Compound & Symmetry & System & Functional & Remark & Result & experiment \\
\hline
monoclinic Sr$_2$CaB$_2$Se$_6$ & C2/m & keeping the Ba$_2$CaB$_2$Se$_6$ lattice & DFT-LDA & - & hole effective mass m$_h$* harmonically averaged over directions 0.585 m_e & - \\
orthorhombic Mg$_2$C$_3$ & Pnnm & (001) plane strained biaxially by -2% & r2SCAN meta-GGA & doubtful & hole effective mass m$_h$* harmonically averaged over directions 1.285 m_e & - \\
BiNbO4 & C2/c & - & DFT-LDA & - & hole effective mass m$_h$* harmonically averaged over directions 0.714 m_e & - \\
monoclinic BaSrCuAsO & Cm & - & r2SCAN+D4 & - & hole effective mass m$_h$* harmonically averaged over directions 0.370 m_e & - \\
Zn6STe5 & P3m1 & - & r2SCAN meta-GGA & - & hole effective mass m$_h$* harmonically averaged over directions 0.291 m_e & - \\
rhombohedral KCd$_2$Mg$_2$As$_3$ & R$\bar{3}$m & - & r2SCAN meta-GGA & doubtful: the gap is so narrow that the bands may be inverted & hole effective mass m$_h$* harmonically averaged over directions 0.106 m_e & - \\
TiO2 & I41/a & on the lattice of NbO2 & r2SCAN+D3(BJ) & - & hole effective mass m$_h$* harmonically averaged over directions 2.069 m_e & unstrained TiO2 (anatase, I41/amd): hole mass = 0.8 m_e (298 K) \\
C6H5IN2 & P-1 & - & rVV10 & doubtful & hole effective mass m$_h$* harmonically averaged over directions 2.867 m_e & - \\
triclinic C$_6$H$_{16}$B$_2$Cl$_4$N$_2$ & P$\bar{1}$ & - & r2SCAN+D3(BJ) & doubtful & hole effective mass m$_h$* harmonically averaged over directions 3.109 m_e & - \\
monoclinic UCu$_2$P$_2$O$_{10}$ & C2/m & - & PBEsol+U & - & hole effective mass m$_h$* harmonically averaged over directions 1.772 m_e; maximum local spin moment 0.709 μB & - \\
SrMoS4 & I41/amd & +4.5% biaxial strain in the (001) plane & vdW-DF-cx & - & hole effective mass m$_h$* harmonically averaged over directions 2.071 m_e & - \\
C32H30O8S2 & P-1 & at 1 GPa & DFT-LDA & - & hole effective mass m$_h$* harmonically averaged over directions 5.016 m_e & - \\
C2Br3N & Cmc21 & at 3 GPa & DFT-LDA & - & hole effective mass m$_h$* harmonically averaged over directions 1.186 m_e & - \\
Sc2GaF9 & P-3m1 & -3.6% uniaxial strain along [0001] & GLLB-SC & doubtful & hole effective mass m$_h$* harmonically averaged over directions 1.873 m_e & - \\
CsSe3 & P-1 & - & r2SCAN meta-GGA & doubtful & hole effective mass m$_h$* harmonically averaged over directions 2.224 m_e & - \\
NaCdI3 & R-3 & -2% biaxial strain in the (0001) plane & r2SCAN meta-GGA & - & hole effective mass m$_h$* harmonically averaged over directions 0.919 m_e & - \\
CS2 & Pbcn & - & r2SCAN+rVV10 & - & hole effective mass m$_h$* harmonically averaged over directions 1.165 m_e & - \\
PbInAlF6 & P312 & - & r2SCAN meta-GGA & - & hole effective mass m$_h$* harmonically averaged over directions 1.766 m_e & - \\
triclinic C$_4$H$_8$N$_2$O$_2$Se & P$\bar{1}$ & (010) plane strained biaxially by -0.5% & PBEsol+D3(BJ) & doubtful & hole effective mass m$_h$* harmonically averaged over directions 3.772 m_e & - \\
NaMnPO5 & P-1 & +1.5% shear strain between [001] and [010] & DFT (PBEsol) & doubtful & hole effective mass m$_h$* harmonically averaged over directions 1.326 m_e & - \\
GdAgS2 & I41md & - & BEEF-vdW & - & hole effective mass m$_h$* harmonically averaged over directions 0.594 m_e; maximum local spin moment 6.721 μB & - \\
urea phase IV (CH$_4$N$_2$O) & - & external pressure of 1 GPa & rVV10 & doubtful & hole effective mass m$_h$* harmonically averaged over directions 3.790 m_e & - \\
C12H10Cl2ZnN2O4 & P-1 & -1.5% uniaxial strain along [100] & rVV10 & doubtful: the cell isn't fully relaxed & hole effective mass m$_h$* harmonically averaged over directions 1.407 m_e; strain energy per atom 0.273 meV/atom; uniaxial tensile stress (negative in compression) -0.476 GPa & - \\
SrCaMoO5 & P1 & - & DFT (PBEsol) & doubtful & hole effective mass m$_h$* harmonically averaged over directions 2.869 m_e & - \\
alpha-BeI$_2$ & Ibam & - & rev-vdW-DF2 & doubtful & hole effective mass m$_h$* harmonically averaged over directions 0.710 m_e & - \\
Mg2SbP3 & Cmc21 & - & r2SCAN meta-GGA & - & hole effective mass m$_h$* harmonically averaged over directions 0.368 m_e; Voigt–Reuss–Hill shear modulus 24.30 GPa; Hill-averaged Young's modulus 64.02 GPa; Poisson's ratio (Voigt–Reuss–Hill average) 0.317; v$_L$ (polycrystal) 5.569 km/s & - \\
tetragonal NaNbWO$_6$ & P$\bar{4}$2$_1$m & (001) plane strained biaxially by +1% & r2SCAN meta-GGA & - & hole effective mass m$_h$* harmonically averaged over directions 4.008 m_e; strain energy per atom 2.082 meV/atom; average in-plane normal stress (+ tensile, − compressive) 2.926 GPa & - \\
orthorhombic Cs$_2$AuBi & Cmcm & - & DFT (PBEsol) & - & hole effective mass m$_h$* harmonically averaged over directions 1.119 m_e & - \\
monoclinic C$_5$H$_5$Cl$_3$Ti & P2$_1$/m & - & rVV10 & doubtful & hole effective mass m$_h$* harmonically averaged over directions 3.971 m_e & - \\
β-PbO & - & uniaxially strained by +1.6% along [001] & GLLB-SC & doubtful & hole effective mass m$_h$* harmonically averaged over directions 5.164 m_e & - \\
trigonal Pb$_3$P$_2$Se$_6$ & P$\bar{3}$ & - & DFT (PBEsol) & - & hole effective mass m$_h$* harmonically averaged over directions 0.282 m_e & - \\
trigonal Sn$_3$Cd$_3$SSe$_5$ & P3m1 & - & r2SCAN meta-GGA & - & hole effective mass m$_h$* harmonically averaged over directions 1.076 m_e & - \\